Calculated properties

Within HSE06 hybrid DFT, ZrSnPtSeS5 (Cm) (remark: doubtful: it includes the strain energy of another functional's geometry) is found to have an energy of mixing from ZrSnPtS6 and ZrSnPtSe6 in the Cm structure of -3.222 meV/atom.
Ta3Mo4Cr (P4/mmm) was studied in r2SCAN meta-GGA, where its volume equals 16 Å³ per atom.
The (10-10) surface of Ni3Cu5In4 (P-3m1) (3.7 Å film) was studied in r2SCAN meta-GGA, where its surface energy equals 1.2 J/m².
Within HSEsol+SOC, Sc2SbS (R-3m) is found to have a density of states within about 0.2 eV of the Fermi level of 0.374 states/eV per atom and a mean Fermi velocity of 5.806 10⁵ m/s.
Within DFT (PBEsol), Ge3C (Imm2) is found to have a formation energy of 0.6 eV per atom.
A neutral tellurium vacancy (site 3 of 5) in TiPt4Se5Te5 (P3m1) (45-atom supercell) was studied in vdW-DF-C09 (remark: doubtful), where its net spin moment of the cell equals 0.029 μB.
The (100) surface of IrGeP (Pmn21) (10.1 Å film) was studied in HISS, where its surface energy equals 2.1 J/m².
rhombohedral trinickel diselenide(10-10) surface (6.9 Å thick film) was studied in DFT-LDA (remark: doubtful: it includes the strain energy of another functional's geometry), where its surface energy equals 1.2 J/m².